Computed values

[HSEsol] HfZrSnS6, Ti substituting for Sn in a sheet, 1 in 4: calculated widest gap near the Fermi level = 1.546 eV, calculated gap between filled and empty levels = 1.546 eV
[PBEsol] In4GaAs3Sb2 (R3m), (11-20) surface, 6.6 Å film: ionization potential = 4.81 eV
[PBEsol] Ni2Mo3O8 (P63mc), H substituting for O (next to 2 Mo and 2 Ni), 1 in 16 (remark: doubtful: the moment doesn't fit the electron count, so bands are partly filled on this k-mesh): net spin moment of the cell = 4.384 μB, largest spin moment on one atom = 1.458 μB
[HSE06] (100)-oriented Nb8Au surface (I4/mmm), 4.8 Å film: density of states within about 0.2 eV of the Fermi level = 0.575 states/eV per atom